{"compound": "Ga dangling-bond centre with two As and one O neighbours near the interface of Al2O3 and cation-terminated In0.5Ga0.5As(001)", "system": "0.5 Å into the In0.5Ga0.5As from interface 1, the upper cation-terminated (001) face of In0.5Ga0.5As against Al2O3, total charge -1, reaction: Ga-H + H in a bond of the channel → bare Ga + H2", "method": "HISS", "remark": "one path at one site in one model; the bonds that change differ from those named; not checked against measurements", "energy of the initial state relative to the neutral dangling bond alone, H2 in the gas and an electron at the conduction edge of In0.5Ga0.5As [eV]": 0.01, "energy of the transition state relative to the neutral dangling bond alone, H2 in the gas and an electron at the conduction edge of In0.5Ga0.5As [eV]": 0.73, "energy of the final state relative to the neutral dangling bond alone, H2 in the gas and an electron at the conduction edge of In0.5Ga0.5As [eV]": 0.37}